First-principles data

Ba3Y2O6 in I4/mmm, tetragonal; HSE06; theoretical E_g^dir 3.99 eV
AgBSeS in Cc; HSE06; theoretical E_g^dir 2.67 eV; theoretical SOC-corrected band gap 2.65 eV